Computed values

rev-vdW-DF2 run on amorphous InGaZnO4 with 6.9 OH per nm², band of the bend of OH bonded to Ga and In (the lower in wavenumber of 2 such; one mode per cell) at the reacting site after the step O-H* + SiH3(NiPr2) → O-SiH3* + HNiPr2, 1.2 nm² cell (remark: such values missed their lab check in r2SCAN+rVV10; one small patch, and a learned potential made the glass; the product may have lower forms; less sure, as it couples to atoms that were held) finished: harmonic normal-mode frequency = 399 cm-1
DD-PBE0 on HSE06 geometries run on ordered Hf0.5Zr0.5O2 (No. 7), substitutional Ag impurity at the Hf site (AgHf), polar orthorhombic phase, Hf and Zr in alternate (001) planes, charge -2, spin 1/2, about C1 symmetry, nucleus: Zr with 7 O at 2.05 to 2.24 Å, 3.44 Å from the atom with the most spin (remark: not checked against measurements) finished: e²qQ/h (⁹¹Zr) = -19.1 MHz
PBEsol (partly with r2SCAN force constants) + T-matrix run on zincblende Ge0.5Si0.5, substitutional Co impurity at the Ge site (CoGe), ordered host, defect in charge state 0, spin 2S = 1 (remark: not checked against measurements; leaves out scattering by the defect's spin or reorientation; rough, as its electronic state depends on the k-points; the real, disordered material conducts heat much less well) finished: lowest resonant phonon-scattering frequency, sharp or broad, from the scattering phase shifts = 1.7 THz
GGA-PBEsol run on diffusion of the pair of substitutional Zn and a vacancy on Ru sites along the Σ5 (310)[001] symmetric tilt grain boundary in CsCl-type RuAl (remark: not checked against measurements) finished: [001] migration barrier = 1.69 eV
r²SCAN run on Ga at the Σ7 (321)[-111] symmetric tilt grain boundary in bcc Mo, substituting on the most open Mo site, one solute atom per 0.93 nm² (remark: this method missed its lab check) finished: energy change on moving the solute from a substitutional site in bulk Mo to the segregation site = -0.15 eV
r2SCAN+rVV10 run on organosilicate glass (SiCOH) with CH3/Si = 1 (Si22C22O33H66 model), reaction Si-CH3 + H2S → Si-SH + CH4 of one molecule with one Si-CH3 bond, for one 1.84 Å Si–C bond selected for low transition-state energy, attacked Si coordinated by 3 O and 1 C, leaving C by 3 H and 1 Si, at 111°, 111° and 112° to the breaking bond (remark: the glass is a bond-switching model) finished: change in zero-point energy on forming the prereaction complex from the gas-phase molecule and the empty glass = 0.05 eV, zero-point energy correction to the transition-state energy relative to the free gas and the empty glass = 0.02 eV, zero-point vibrational energy correction to ΔE_rxn (from the separated molecule and glass, by-product taken out to the gas phase) = 0.07 eV
ωB97M-V/SMD//B3LYP-D4 run on Ti-O bond-breaking reaction in wet etching of Ti silicate by aqueous HF (cluster model Ti(OSiH3)2(OH)-OSiH3), 3 extra explicit H2O, [etchant] = 1 M, incoming ligand coordinates to the metal first (remark: this method missed its lab check; includes the metal's uptake of water; the metal may hold too few waters; forms with a further bridge, which can be much lower, were left out) finished: ΔE_elec of the reactant complex vs. separated reactants = -80.5 kJ mol⁻¹, ΔE_elec of TS1 (Ti–F formation, H transfer) vs. separated reactants = -34.8 kJ mol⁻¹, electronic energy change from the separated reactants to the first intermediate (metal bearing a new group other than water, bond still intact) = -108.0 kJ mol⁻¹, electronic energy of the second saddle point (H transfer) relative to the separated-reactant asymptote = -52.4 kJ mol⁻¹, electronic energy of the second reaction intermediate referenced to the free reactants (before bond cleavage, metal bearing a new non-water ligand) = -87.0 kJ mol⁻¹, electronic energy of the third transition state (Ti–O bond breaking) with respect to the separated reactants = -59.3 kJ mol⁻¹
rev-vdW-DF2//r2SCAN+rVV10 run on (101) surface of α-cristobalite SiO2 with 4.9 Q³ silanols per nm², reaction O-Ta(NtBu)(NMe2)2* + NH3 → O-Ta(NtBu)(NH2)(NMe2)* + HNMe2 (co-reactant's ligand exchange; following O-H* + Ta(NtBu)(NMe2)3 → O-Ta(NtBu)(NMe2)2* + HNMe2; the grafted Ta is bonded to one O of the surface), in-plane supercell area of 1.63 nm² (remark: r2SCAN+rVV10 missed its lab check on barriers; a lower path may exist) finished: intrinsic activation energy (adsorbed state to transition state) = 0.91 eV, relative energy of the TS (separated reactants = 0) = 0.26 eV, E(TS) − E(adsorbed products) = 0.62 eV, overall energy barrier including desorption (largest rise from any state to a subsequent one) = 0.91 eV
optB88-vdW//rev-vdW-DF2 run on the reaction SiH2Cl2* → SiHCl2* + H* on Si-terminated CoSi2(111) precovered with 5.4 Co per nm², 1.12 nm² cell (remark: the same calculation in rev-vdW-DF2 missed its lab check on clean surfaces' barriers; it binds differently on the clean surface; the clean surface's value is doubtful; the top lies below the separated reactants or products) finished: difference in gas-referenced transition-state energy between the covered and clean surfaces (covered − clean) = -2.24 eV
PBEsol ΔSCF on r2SCAN+rVV10 geometries run on W(110)-(2×1) with 0.5 ML of O in threefold hollow sites, surface W atom (bonded to O and 10 W, and to O of the adsorbate; 1.1 Å below the adsorbate-free surface's top heavy atom; one of 4 alike) beside reacted RuO4 (split into O2Ru (on W) and 2 × O (on W)), 0.88 nm⁻² coverage (remark: its lab check passed, but had no case like this; other products may be lower) finished: binding energy of the W 4f7/2 photoemission line (zero at the Fermi level, calibrated using one measured line) = 31.73 eV, W 4f7/2 chemical shift referenced to the substrate's own W 4f7/2 line = 0.34 eV
HSE run on interstitial O near the interface of amorphous HfO2 on amorphous InGaZnO4, 4.5 Å into the amorphous InGaZnO4 from interface 2, bonded to 2 O at charge +2, bonded to 1 In + 2 Zn at charge -2 (remark: one site in one model; the defect moves or rebonds away from this site; not converged with the cell's size; its depth differs with its charge; this method missed its lab check) finished: effective U for charge state -1 = -0.12 eV
CCSD(T)//ωB97X-D3(BJ) run on bimolecular gas-phase abstraction step GeH3 + Al(CH3)2Cl → GeH3Cl + Al(CH3)2 finished: reaction enthalpy ΔHr (298 K) = 107.3 kJ mol⁻¹
r²SCAN run on rhombohedral perovskite LaAlO3, substitutional N impurity at the O site (NO), charge +3, C1 symmetry, further mode above the host's phonon bands: the highest of 3, largest on an O with 2 Al and 3 La as neighbours finished: mode frequency (harmonic) = 862 cm-1
HSE06-D3//r2SCAN+rVV10 run on MgCp2 adsorbed on hydroxylated α-Al2O3(0001), with 15.3 bridging OH per nm², coverage 0.73 per nm², intact (remark: not checked against measurements; partly dissociated, with a bond stretched by over 18%) finished: adsorption energy, defined as E(adsorbate/surface) − E(surface) − E(free adsorbate) = -1.44 eV
optB88-vdW//rev-vdW-DF2 run on *MoOCl3 → *MoOCl2 + *Cl on Mo5Si3(110) (Si-terminated) (remark: this method puts whole depositions too far uphill; a bond is so stretched that an adsorbate may be little more than its pieces) finished: reaction energy with each species adsorbed separately = -0.72 eV
HSE run on zinc-blende GaAs (F-43m), Pd on Ga's site, net spin 2 μB at charge -1 and 1 μB at charge -2 (remark: the spin is unsure; such values missed their lab check) finished: Franck–Condon relaxation energy in charge state -1 after a vertical transition from charge state -2 = 0.16 eV, electron–phonon coupling strength (Huang–Rhys factor) in charge state -1, from the geometry of charge state -2 = 14, effective harmonic phonon energy of the q = -1 potential energy curve in the -1/-2 configuration coordinate diagram = 11 meV, Franck–Condon relaxation energy in charge state -2 after a vertical transition from charge state -1 = 0.15 eV, electron–phonon coupling strength (Huang–Rhys factor) in charge state -2, from the geometry of charge state -1 = 13, effective harmonic phonon energy of the q = -2 potential energy curve in the -1/-2 configuration coordinate diagram = 11 meV
r2SCAN with HSE06 band edges run on zincblende GaP, substitutional Re impurity at the Ga site (ReGa) (remark: spin-orbit coupling matters here, and is left out; less sure for a partly filled d or f shell) finished: (1+/0) CTL above the VBM = 0.39 eV, (1+/0) CTL below the CBM = 1.87 eV, (0/1-) CTL above the VBM = 1.73 eV, (0/1-) CTL below the CBM = 0.53 eV
HSE06 on r2SCAN geometries run on amorphous indium gallium zinc oxide with an atomic ratio of In:Ga:Zn = 1:1:2, H atom (neighbours Ga at 1.55 Å (which has 3 O), Zn at 2.01 Å (4 O); nearest O at 2.41 and 2.74 Å) at an O vacancy holding one H (charge 0; as H on metal; the missing O was bonded to 2 Ga and 1 Zn; nearest metals Ga at 1.5 Å, Zn at 2.0 Å, In at 3.0 Å, Zn at 3.2 Å and Zn at 3.3 Å) (remark: not checked against measurements; a learned potential made the glass; this form is never the stable one in HSE06) finished: ¹H isotropic hyperfine coupling constant = 12.4 MHz, ¹H A-tensor principal value (smallest by absolute value) = 10.7 MHz, principal value of A(¹H) with the second-largest magnitude = 11.0 MHz, ¹H hyperfine coupling tensor principal component (largest in magnitude) = 15.4 MHz
r2SCAN molecular dynamics run on surface obtained by adding 6.1 Cl atoms per nm² to bare Cu(111), recoil ejection of CuCl from the surface, kick along the outward normal to the group CuCl as a whole with ligands that it shared with its neighbours, which has 9 Cu-Cu and 2 Cl-Cu bonds to the surface and whose Cu lies 1.86 Å below the highest atom, 0.66 nm² cell at 0 K (remark: not checked against measurements) finished: kinetic energy left in the outward centre-of-mass motion of CuCl once free of the surface, estimated for a recoil of 6.766 eV = 0.38 eV, kinetic energy left in the outward centre-of-mass motion of CuCl once free of the surface, estimated for a recoil of 6.933 eV = 0.91 eV
LAK on r2SCAN geometries run on amorphous indium gallium zinc oxide with an atomic ratio of In:Ga:Zn = 1:3:6, O atom (bonded to 1 Ga and 2 Zn; 2.97 Å from the defect) at interstitial H (charge -1; as H on metal; nearest metals Zn at 1.7 Å, Ga at 1.9 Å, Zn at 2.1 Å, Ga at 2.4 Å and Zn at 2.9 Å) (remark: such values missed their lab check; a learned potential made the glass; usually not the lowest form at this charge) finished: ¹⁷O NMR quadrupolar coupling parameter C_Q = 3.98 MHz
r2SCAN+rVV10 run on β-ZrF4(100) slab, ligand transfer F* + TiBr4 → Br* + TiFBr3, which hands Br to a top Zr atom (originally bonded to 6 F), surface area of 1.54 nm² per cell (remark: not checked against measurements) finished: energy of the most strongly bound state found relative to the separated reactants = -1.02 eV, reaction energy from the most strongly bound state found to the separated products = 1.09 eV
r²SCAN run on ZnTe (No. 216), tensile loading in the [110] direction, uniaxial stress state finished: tensile stress (true) at 15% extension = 6.60 GPa, tensile stress (true) at 17.5% extension = 7.06 GPa, tensile stress (true) at 20% extension = 7.40 GPa, tensile stress (true) at 22.5% extension = 7.57 GPa, tensile stress (true) at 25% extension = 7.68 GPa, tensile stress (true) at 27.5% extension = 7.70 GPa
r²SCAN run on H/Si(100) at a coverage of 6.8 nm⁻² (substrate initially bare with p(2×2) buckled dimers), recoil ejection of H from the surface, outermost H atom with 1 H-Si bond to the surface, recoil along the outward surface normal, 1.18 nm² cell, 0 K (remark: this method missed its lab check on differences between elements' cohesive energies) finished: energy to remove a neutral H atom to infinity without relaxation = 3.51 eV
RPBE ΔSCF on r2SCAN+rVV10 geometries run on bare TiN (100) substrate, F atom (bonded to Ti of the surface; one of 3 alike) of reacted ClF3 (split into Cl (on Ti) and 3 × F (on Ti)), 0.86 nm⁻² coverage (remark: not checked against measurements; other products may be lower) finished: ΔEB(F 1s) + Φ(adsorbate-free surface), relative to the average over 3 F bonded to Cl in gaseous ClF3 = -6.50 eV